DFT results

[r2SCAN meta-GGA] CaF2 (Fm-3m), O on F's site next to interstitial F, charge 0 (remark: such values missed their lab check, which had only other elements; the ground state's spin is unsure): initial-state F 1s binding-energy shift from the perfect crystal (one atom 0.7 Å from the defect's centre) = 3.33 eV, initial-state Ca 2p binding-energy shift from the perfect crystal (mean over 3 atoms 2.3 Å from the defect's centre) = 0.03 eV, initial-state F 1s binding-energy shift from the perfect crystal (mean over 3 atoms 2.5 Å from the defect's centre) = -0.27 eV, initial-state F 1s binding-energy shift from the perfect crystal (one atom 3.1 Å from the defect's centre) = -0.01 eV, initial-state F 1s binding-energy shift from the perfect crystal (mean over 2 atoms 3.2 Å from the defect's centre) = 0.00 eV, initial-state F 1s binding-energy shift from the perfect crystal (mean over 3 atoms 3.3 Å from the defect's centre) = 0.10 eV